baddeleyite-type HfO₂, (Sc(Hf) + V(O)) complex, charge-state-specific ground-state geometry by HSE06 hybrid DFT (remark: the supercell may bias an open shell's anisotropy; its two charges lie on unlike sites or axes; not checked against measurements) → thermodynamic transition level ε(+1/0) relative to the valence band maximum at a hydrostatic volumetric strain of -1.5% 4.037 eV, thermodynamic transition level ε(+1/0) relative to the valence band maximum at a hydrostatic volumetric strain of +1.5% 4.068 eV, Fermi level above E_V at which the stable charge state changes between +1 and 0, with -2% biaxial strain in the (001) plane 4.094 eV, Fermi level above E_V at which the stable charge state changes between +1 and 0, with +2% biaxial strain in the (001) plane 4.061 eV, ε(+1/0) − E_VBM under [100] uniaxial stress at -1% strain 4.066 eV, ε(+1/0) − E_VBM under [100] uniaxial stress at +1% strain 4.026 eV
amorphous In-Ga-Zn oxide (In:Ga:Zn = 1:1:2), Ga atom (bonded to 5 O at 1.88 to 2.02 Å), defect-free, quenched sample 7 by r2SCAN meta-GGA (remark: such values missed their lab check; a learned potential made the glass) → C_Q (e²qQ/h) of ⁷¹Ga 19.8 MHz, η_Q 0.47
one Au adatom on adsorbate-free wurtzite ZnO(10-10) by rev-vdW-DF2 (remark: the same calculation in r2SCAN+rVV10 missed its lab check on metal adatoms) → E_ad, free-atom reference (negative for exothermic adsorption) -1.474 eV
CrO₂Cl₂ + SiH₃N(CH₃)₂ → CrO₂(N(CH₃)₂)Cl + SiH₃Cl metathesis in the gas phase by CCSD(T)//ωB97X-D3(BJ) (remark: not checked against measurements; its basis overbinds saddles with such heavy atoms, so the barrier is probably too low) → ΔH‡(298 K) relative to separated reactants on the singlet surface 9.6 kJ mol⁻¹
the gas-phase ligand exchange Ti(N(CH3)2)2Cl2 + Al(CH3)3 → Ti(N(CH3)2)(CH3)Cl2 + Al(N(CH3)2)(CH3)2 by PW6B95-D3(BJ)//ωB97X-D3(BJ) (remark: not checked against measurements) → ΔH_r(T = 298 K) 27.5 kJ mol⁻¹
O on As's site near the interface of Al2O3 on As-terminated In0.5Ga0.5As(001), 7.3 Å into the In0.5Ga0.5As from interface 1, the upper As-terminated (001) face of In0.5Ga0.5As against Al2O3, at a site bonded to 2 Ga + 2 In, Fermi level at the VBM of In0.5Ga0.5As, against O2 molecules and grey As by HSE06 hybrid DFT (remark: one site in one model; not checked against measurements) → E^f (q = +1) -0.90 eV, E^f (q = 0) -0.06 eV, E^f (q = -1) 0.32 eV
a-MgSiO₃, reaction Mg-O + NH3 → Mg-NH2 + H-O of one molecule with one Mg-O bond, one scissile bond of 1.91 Å picked for a low-energy TS, attacked Mg centre bearing 5 O, departing O bearing 1 Si and 2 Mg at 88° and 170° to the scissile bond by transition-state theory on r2SCAN+rVV10 (remark: not checked against measurements; a learned potential made the glass; other bonds change too; may be several orders of magnitude too high; the search is unsure in glasses with a metal; includes the molecule's move from another atom, where it may react more easily; the attacked bond doesn't fully break; no tunnelling or back reaction) → log₁₀ k (k in s⁻¹, from the reactant complex, 25 °C) -6.3
product complex of the gas-phase protolysis Rh(hfac)(CO)2 + H2O2 → Rh(OOH)(CO)2 + Hhfac, singlet; Hhfac: hexafluoroacetylacetone (enol), hfac: hexafluoroacetylacetonate by r2SCAN-D4//ωB97X-D3(BJ) (remark: not checked against measurements) → relative enthalpy ΔH at 298 K (isolated reactants taken as zero) 44.2 kJ mol⁻¹
SiH₃Cl* → SiH₂Cl* + H* on Co/Si-terminated CoSi(100) with 3.4 preadsorbed CH₂CHCH₂ per nm², slab cell with a surface area of 1.17 nm² by rev-vdW-DF2 (remark: this method missed its lab check on clean surfaces' barriers; the layer rearranges into a higher form than its reference, and a lower one may exist) → reverse E_a relative to isolated adsorbed products 0.66 eV, transition-state energy referenced to the vapour-phase reactant -0.78 eV, TS energy shift, covered minus clean surface, gas-referenced 0.44 eV
amorphous In-Zn oxide (In:Zn = 5:1), O atom (bonded to 4 In; 3.48 Å from the defect) at interstitial H (charge -1; as a hydroxyl; nearest metals In at 2.6 Å, In at 2.8 Å, In at 2.8 Å, In at 2.8 Å and In at 2.8 Å) by LAK on r2SCAN geometries (remark: such values missed their lab check; a learned potential made the glass; it may ionize in a larger cell; metals trap two of the electrons, and in HSE06 such forms are almost never as stable as charge +1; includes a lasting rearrangement of the glass; the sign means little, as η is near 1) → ¹⁷O QCC (C_Q) -1.75 MHz
monoclinic ZrO₂ [No. 14], (Ca(Zr) + Hᵢ) complex, q = -1 by r2SCAN meta-GGA → Bader charge of one O atom 3.1 Å from the defect center -1.36 e, Bader charge of one Zr atom 3.1 Å from the defect center 2.67 e, mean Bader charge on the 2 O atoms in the lower-valued of 2 groups at 3.2 Å from the defect centre -1.35 e, Bader charge of one O atom 3.2 Å from the defect center (higher value of the 2 types at that distance) -1.30 e, Bader charge of one Zr atom 3.3 Å from the defect center 2.64 e, Bader charge of one O atom 3.6 Å from the defect center -1.36 e
Co(acac)3 adsorbed on Si-terminated CoSi2(111) precovered with 6.1 H per nm², 1.49 nm² cell, acac: acetylacetonate by rev-vdW-DF2 → nearest surface Si distance from adsorbate C 2.00 angstrom, nearest surface Co distance from adsorbate C 2.09 angstrom, nearest surface Si distance from adsorbate O 1.76 angstrom, longest carbon-carbon bond length in the adsorbate 1.53 angstrom, maximum Co-O bond length within the adsorbate 1.99 angstrom, maximum C-O bond length within the adsorbate 1.48 angstrom